## bare W(110), tetrakis(tert-butoxo)hafnium adsorbed on a full inhibitor layer of pyridine (bound by pyridine → C5H4N* + ½ H2; 4.7 per nm²), less one molecule per cell,, 1.48 nm² cell
rev-vdW-DF2//r2SCAN+rVV10 results
remark: not checked against measurements
ΔE_ads for the molecularly adsorbed state (negative = stable): -1.14 eV

## amorphous Si3N4 with 4.3 NH2 and 4.3 NH per nm², dicarbonyl(cyclopentadienyl)(ethyl)ruthenium adsorbed on a full inhibitor layer of acetic acid (bound by AcOH + NH2* → C2H3O2* + NH3; 4.3 per nm²), less one molecule per cell,, 1.16 nm² cell
r2SCAN+rVV10 results
remark: not checked against measurements; one patch of a glass that a learned potential made; the slab has a lower form
ΔE_ads for the molecularly adsorbed state (negative = stable): -0.86 eV

## methylated amorphous SiO2 with 2.8 Si-CH3/nm² and 1.4 OH/nm² (model of SiOCH), 2,2,6,6-tetramethyl-3,5-heptanedione (enol) adsorbed, 1.45 nm² supercell
ωB97M-V//r2SCAN+rVV10 results
remark: not checked against measurements; one patch of a glass that a learned potential made; the slab may have a lower form
ΔE_ads for the molecularly adsorbed state (negative = stable): -1.15 eV

## bare Mo(110), MoO2Cl2 adsorbed on a full inhibitor layer of thiophene (bound by thiophene → C4H4S*; 2.6 per nm²), 1.54 nm² cell
r2SCAN+rVV10 results
remark: not checked against measurements
ΔE_ads for the molecularly adsorbed state (negative = stable): -2.29 eV

## bare TiN(100), ZrCl4 adsorbed, 1.16 nm² cell
RPBE//r2SCAN+rVV10 results
remark: not checked against measurements
ΔE_ads for the molecularly adsorbed state (negative = stable): -1.54 eV

## amorphous Al2O3 with 7.2 OH/nm², MoO2Cl2 adsorbed on a full inhibitor layer of phenol (bound by phenol + OH* → C6H5O* + H2O; 3.6 per nm²), 1.11 nm² supercell
HSE06-D3(BJ)//r2SCAN+rVV10 results
remark: not checked against measurements; one patch of a glass that a learned potential made; the slab has a lower form
ΔE_ads for the molecularly adsorbed state (negative = stable): -0.70 eV

## bare Ru(0001), HfCl4 adsorbed on a full inhibitor layer of C6H6 (bound by C6H6 → C6H6*; 2.5 per nm²), 1.57 nm² cell
rev-vdW-DF2//r2SCAN+rVV10 results
remark: not checked against measurements
ΔE_ads for the molecularly adsorbed state (negative = stable): -0.44 eV